Simulation summary

Compound; Symmetry; System; Functional; Remark; Result
In2Te2ClBr; Cm, no. 8; -; r2SCAN+rVV10+SOC; -; m_h* (harmonic average over directions) 0.547 m_0
Zr3HfO8; Pmm2, no. 25; +3% shear, axes [100] and [010]; PET-OMat-S+D3(BJ) (machine-learned potential); -; "elastic strain energy 5.247 meV per atom; shearing stress (τ) 4.962 GPa"
C49 zirconium disilicide; -; +2.25% uniaxial deformation along [100]; PBEsol; -; "elastic strain energy 5.074 meV per atom; longitudinal stress in uniaxial tension (+) or compression (−) 4.401 GPa"
NaRuBiSbO6; R3, no. 146; (0001)-plane biaxial strain: +1.2%; PBEsol+DMFT; -; "largest screened d-shell local moment in the paramagnetic phase 0.915 μ_B; largest instantaneous d-shell moment m_inst 1.388 μ_B"
FePt4Pd3; I4/mmm; -; PBEsol; -; heat of formation -0.11 eV atom⁻¹
Ho2CN2O2; P-3m1, no. 164; -; PBEsol; -; calculated bandgap 0.44 eV
Sn6Te5Se; C2/m, no. 12; -; r2SCAN; -; heat of formation -0.28 eV atom⁻¹
Ti3Ga2; P4/mbm; -; r2SCAN; -; mean density of states in a window of roughly ±0.2 eV centred on E_F 1.167 states/eV per atom
MoNb3CrN5; Imm2, no. 44; -; SevenNet-l3i5 (machine-learned potential); without LO-TO splitting; highest Γ-point phonon frequency 567 cm^-1
C7H10Se5; P1; -; r2SCAN+rVV10; -; "mass density 2.842 g/cm^3; ⟨d_NN⟩ 1.294 Å; lattice parameter along the a axis 5.996 Å; mean distance between the Se site and its first-shell neighbors 1.803 Å"
Pt7Pd; Fm-3m, no. 225; -; PBEsol; -; heat of formation -0.02 eV atom⁻¹
MoSTe; P-6m2, no. 187; -; rev-vdW-DF2; -; cell volume per atom 21.3 Å³/atom